compound  method  remark  result
Al16.8Ca15.9Si10.3O47.3N9.7 glass  r2SCAN with HSE06's shift  a learned potential made the glass  computed optical band gap (Tauc) 5.16 eV; n at 633 nm 1.742
Al26.3Zr15.4O34.4N23.9 glass  r2SCAN with HSE06's shift  a learned potential made the glass  computed optical band gap (Tauc) 3.64 eV; n at 633 nm 2.149
amorphous Al55Lu26Sr19 oxide  r2SCAN with HSE06's shift  a learned potential made the glass  computed optical band gap (Tauc) 5.16 eV; n at 633 nm 1.743
amorphous Ta76Zn24 oxide  r2SCAN with HSE06's shift  a learned potential made the glass  computed optical band gap (Tauc) 4.69 eV; n at 633 nm 2.121
amorphous (La$_{2}$O$_{3}$)$_{0.493}$(BaO)$_{0.507}$  r2SCAN with HSE06's shift  a learned potential made the glass  computed optical band gap (Tauc) 4.43 eV; n at 633 nm 2.013
amorphous Ge50Se25Te25  r2SCAN with HSE06's shift  a learned potential made the glass; this method failed a lab check: Tauc gap, between like materials  computed optical band gap (Tauc) 0.518 eV
amorphous Ta80Si9Al6Hf5 oxide  r2SCAN with HSE06's shift  a learned potential made the glass  computed optical band gap (Tauc) 4.74 eV; n at 633 nm 2.033
Ga16.1Sn15.8Zn3.4Al2.3O62.5 glass  r2SCAN with HSE06's shift  a learned potential made the glass  computed optical band gap (Tauc) 2.64 eV; n at 633 nm 1.974
Si28.6Y7.3Ca4.9O31.4N27.8 glass  r2SCAN with HSE06's shift  a learned potential made the glass  computed optical band gap (Tauc) 4.80 eV; n at 633 nm 1.879
amorphous Si73Al27 oxynitride with 20% N  r2SCAN with HSE06's shift  a learned potential made the glass  computed optical band gap (Tauc) 5.97 eV; n at 633 nm 1.633
Al17.3Hf9.4Si8.2Zr4.3O42.5N18.2 glass  r2SCAN with HSE06's shift  a learned potential made the glass  computed optical band gap (Tauc) 4.22 eV; n at 633 nm 2.009
amorphous In69Mg26W5 oxide  r2SCAN with HSE06's shift  a learned potential made the glass  computed optical band gap (Tauc) 2.74 eV; n at 633 nm 2.065
silver-arsenic-selenium glass (5 at.% Ag, 43 at.% As and 52 at.% Se)  r2SCAN with HSE06's shift  a learned potential made the glass; this method failed a lab check: Tauc gap, between like materials  computed optical band gap (Tauc) 1.31 eV
Hf21.5Al8.9Sr6.7O63 glass  r2SCAN with HSE06's shift  a learned potential made the glass  computed optical band gap (Tauc) 5.60 eV; n at 633 nm 1.913
amorphous Ta74Ge17Ti9 oxide  r2SCAN with HSE06's shift  a learned potential made the glass  computed optical band gap (Tauc) 4.65 eV; n at 633 nm 2.055
amorphous Hf51La37Ti12 oxide  r2SCAN with HSE06's shift  a learned potential made the glass  computed optical band gap (Tauc) 4.60 eV; n at 633 nm 2.087